| formula | space group | system | theory | nearest-neighbour distance dNN of Rh (neighbour: Se), charge +1 [Å] | displacement of Rh from the lattice site in charge state +1 [Å] | nearest-neighbour distance dNN of Rh (neighbour: Se), charge 0 [Å] | displacement of Rh from the lattice site in charge state 0 [Å] | nearest-neighbour distance dNN of Rh (neighbour: Se), charge -1 [Å] | displacement of Rh from the lattice site in charge state -1 [Å] |
|---|---|---|---|---|---|---|---|---|---|
| tetragonal ordered Mg0.5Zn0.5Se | No. 115 | Rh replacing Zn (Rh_Zn), atomically ordered alloy | HSE | 2.41 | 0.01 | 2.50 | 0.01 | 2.50 | 0.35 |